First-principles data

## Be on Ti's site in amorphous Ru50Ti50, mean over sites
RPBE on r²SCAN geometries results
remark: the same calculation in r2SCAN missed its lab check; a learned potential made the glass; only 1 site gave a value; sites were chosen for an easy hop of the host's atom
Q − Q_self for the vacancy hop, with Ti as the self-diffusing atom (barrier difference less binding): -0.29 eV

## antimony in place of an titanium atom in amorphous TiSi, averaged over sites
PBEsol on r²SCAN geometries results
remark: not checked against measurements; a learned potential made the glass; some hops differ from the host atom's; only 2 sites gave a value; sites were chosen for an easy hop of the host's atom
Q − Q_self for the vacancy hop, with Ti as the self-diffusing atom (barrier difference less binding): -0.44 eV